Simulation summary

r2SCAN ΔSCF on r2SCAN+rVV10 geometries gives a surface Hf atom (bonded to 6 O, and to N of the adsorbate; 1.1 Å below the adsorbate-free surface's top heavy atom) beside intact adsorbed HNMe2 on hydroxylated monoclinic HfO2(001), with 7.6 bridging OH per nm² (coverage 0.95 per nm²) (remark: its lab check passed, but had no case like this; its calibration, in a metal, may not carry over; less sure for a transition metal in a compound) a Hf 4f7/2 binding energy (referenced to the vacuum level of the adsorbate-free surface, calibrated to one measured line) of 21.37 eV.